hydrogen-terminated Si$_{0.5}$Ge$_{0.5}$ (100)-(2×1) with singly capped dimer atoms, modified by adding 3.3 × 10¹⁴ cm⁻² of HCl, recoil ejection of GeHSiCl3 from the surface, kick along the outward normal to the group GeHSiCl3 as a whole, which has 1 Ge-Ge and 1 Ge-Si bonds to the surface and whose Ge lies 3.46 Å below the highest atom, 1.22 nm² cell at 0 K, one trajectory after a recoil of 9.963 eV; r²SCAN molecular dynamics; peak force opposing GeHSiCl$_3$ ejection: 3.14 eV/Å; GeHSiCl$_3$ height relative to its initial position at maximum force: 1.16 Å; polar ejection angle θ of GeHCl$_3$Si at the moment of escape: 4 degrees; lateral kinetic energy of GeHCl$_3$Si as it clears the surface: 0.01 eV; internal kinetic energy E$_{kin}$,int of GeHCl$_3$Si on clearing the surface: 0.16 eV; slab KE as the GeHCl$_3$Si fragment clears the surface: 0.69 eV